Calculated properties

According to HSE06, triclinic C₁₂H₁₇ClN₂OS in #2 has a computed band gap of 4.47 eV. At the r2SCAN+U level, monoclinic CrTi₂(PO₄)₃ in #15 shows a mean Bader basin volume (Cr) of 11.9 Å³, a mean Bader basin volume (Ti) of 7.3 Å³, a mean Bader basin volume (P) of 2.8 Å³ and a mean Bader basin volume (O) of 15.4 Å³.